Simulation summary

PBEsol predicts that AgRh$_{6}$Co in P4/mmm, no. 123 (remark: not the ground state) has a net spin moment of 0.0 μB per atom. HLE17 predicts that AlCrF$_{6}$ in P4/mmm, no. 123 (P4/mmm order with 67% unlike pairs) has a net spin moment of 0.4 μB per atom. PBEsol gives PdMnZr$_{4}$P$_{2}$ in Pm, no. 6 a cell volume per atom of 17 A^3/atom. PBEsol predicts that SnIn$_{7}$Ba$_{2}$ in P$\bar{4}$m2, no. 115 (-1.5% uniaxial strain along [110]) has a cell volume per atom of 29 A^3/atom.